Crystal, Symmetry, System, Theory, Remark, Defect formation energy [eV]
NbW2MoSe8, Cm, "neutral W vacancy (site 1 of 2), 24-atom cell, from the pure elements", r²SCAN+SOC, doubtful: it includes the strain energy of another functional's geometry, 3.44
Y8C4Bi, C2/m, "neutral Y interstitial, 26-atom cell, from the pure elements", GGA-PBEsol, -, 3.52
BaRhAl6, P4/mmm, "neutral Ba vacancy, 32-atom cell, from the pure elements", PET-OMAD-S (machine-learned potential), -, 2.67
Bi2Sb4SeTe8, -, "neutral Te-on-Bi antisite (next to 2 Se and 4 Te) in a sheet, 30-atom supercell, elemental reference states", LDA, doubtful: it includes the strain energy of another functional's geometry, 1.33
Hg3S2Se, Cm, "neutral Hg vacancy (next to 3 S and 1 Se), 36-atom cell, from the pure elements", r²SCAN+SOC, doubtful: it includes the strain energy of another functional's geometry, 2.44
La2OS2, Ibam, "neutral O vacancy, 30-atom supercell, elemental reference states", HSE, doubtful: it includes the strain energy of another functional's geometry, 5.48
InGaP2, R-3m, "neutral In-on-P antisite (next to 1 P), 32-atom cell, from the pure elements", HSE, doubtful, 2.00
Ga5N4As, R3m, "neutral O in an interstitial position, 30-atom supercell, elemental reference states", HSE, doubtful: it includes the strain energy of another functional's geometry, -1.24
Sr5Ge2Sb, Fmmm, "neutral Sr vacancy (9-fold site), 32-atom cell, from the pure elements", r²SCAN+SOC, doubtful: it includes the strain energy of another functional's geometry, 1.70
Ba4LaSn3O12, Im-3m, "neutral Ba vacancy, 40-atom cell, from the pure elements", vdW-DF, -, 8.89
PtAgF6, R-3, "neutral Pt-on-Ag antisite, 32-atom cell, from the pure elements", r²SCAN, -, 1.07
Sc2IrPt, Cmmm, "neutral H in an interstitial position, 32-atom supercell, elemental reference states", PET-OMAD-S (machine-learned potential), -, -0.23
Mo3VSeTe7, P3m1, "neutral vanadium-on-Te antisite (site 5 of 7), 36-atom supercell, elemental reference states", PET-OMat-S (machine-learned potential), doubtful: it includes the strain energy of another functional's geometry, 2.79
MnNiZn6, P4/mmm, "neutral Mn vacancy, 32-atom supercell, elemental reference states", r²SCAN+rVV10, -, 0.77
SbSe2, -, "neutral Sb vacancy in a sheet, 48-atom cell, Se-rich", r²SCAN, doubtful, 1.41
In2Ga5PAs6, R3m, "neutral As interstitial, 42-atom supercell, elemental reference states", MS-PBEl, doubtful: it includes the strain energy of another functional's geometry, 2.86
Y2IrNi3, R-3m, "neutral Ir vacancy, 24-atom supercell, elemental reference states", HSE, doubtful: it includes the strain energy of another functional's geometry, 3.17
NaBaHgBi, F-43m, "neutral Ba vacancy, 32-atom supercell, elemental reference states", GGA-PBEsol, -, 3.01
K3Ta2PbO9, P-3m1, "neutral K vacancy (site 2 of 2), 30-atom supercell, elemental reference states", r²SCAN, -, 5.29
Ti5Rh3, P6_3/mcm, "neutral Ti vacancy (8-fold site), Ti-rich environment, 32 atoms per supercell", PET-OMat-S (machine-learned potential), -, 1.17
MgPd14In, P4/mmm, "neutral O in an interstitial position, 32-atom supercell, elemental reference states", GAM, doubtful: it includes the strain energy of another functional's geometry, 1.56
Zr8C4O, P-4m2, "neutral C vacancy (site 3 of 3), 26-atom supercell, elemental reference states", HSE, doubtful: it includes the strain energy of another functional's geometry, 2.75
ordered Ge0.25Si0.75, P3m1, "neutral Si vacancy (site 4 of 6), Ge-rich environment, 32 atoms per supercell", HSE, doubtful: it includes the strain energy of another functional's geometry, 3.86
Sr2Pt4Al3Si, C222, "neutral Si interstitial, 30-atom supercell, elemental reference states", PET-MAD-S 1.6 (machine-learned potential), -, 1.74